Compound	Symmetry	Functional	net magnetic moment μ [μB per atom]
LiInI2	I4_1/amd	r²SCAN+rVV10	0.00